Calculated properties

Calculations on germanium on the silicon site adjacent to sulfur on the carbon site in 4H-SiC (at h-C and h-Si lattice sites, total magnetization 1 μB for q = +1 and 0 μB for q = 0) with HISS (remark: the pair isn't bound at some charges; from an extrapolated curve; such barriers missed their lab check, and real ones can be far lower) yield a classical electron capture barrier at charge +1 from the configuration coordinate diagram of 0.00 eV.